Simulation summary

We ran HSE06@PBE on Ta₂O₅ (tantala) (Cmmm, no. 65) (-0.8% uniaxial strain along [001]) and found that its calculated band gap is 3.97 eV. In experiments on unstrained Ta2O5 (phase not stated), the band gap is 4.2 eV (300 K). We ran DFT-LDA on Mg₄CdO₅ (Immm, no. 71) and found that its lattice constant a is 3.006 Å, its lattice constant b is 4.307 Å, its lattice constant c is 15.22 Å, its density is 4.880 g/cm³ and its mean distance to the nearest neighbour is 2.078 Å. We ran r2SCAN meta-GGA on LiCdPtSn (F4̄3m, no. 216) and found that its density of states within about 0.2 eV of the Fermi level is 0.262 states/eV per atom, its mean Fermi velocity is 10.09 10⁵ m/s, its shear modulus (Hill average) is 29.13 GPa, its Young's modulus (Hill average) is 79.40 GPa, its elastic constant C11 is 110.6 GPa and its elastic constant C12 is 89.41 GPa. We ran MACE-MPA-0 (machine-learned potential) on Ba₂AlNbO₆ (barium aluminum niobate) (P4/mmm, no. 123) and found that its lowest optical phonon at the zone centre (negative if imaginary) is 61.00 cm⁻¹. We ran GGA-PBEsol on MoNb₆N₇ (R3̄m, no. 166) and found that its density of states within about 0.4 eV of the Fermi level is 0.512 states/eV per atom. We ran r2SCAN meta-GGA on YScAl₂O₆ (P3̄m1, no. 164) (on the lattice of YLuAl2O6) and found that its lowest optical phonon at the zone centre (negative if imaginary) is 124.0 cm⁻¹. We ran GGA-PBEsol on Mo3NbN4 (Cmmm) (remark: without LO-TO splitting) and found that its highest zone-center phonon is 601 cm⁻¹. When vacancy-ordered double perovskite Cs2PtCl6 (Fm-3m) is calculated with GGA-PBE, the bulk modulus is 17 GPa.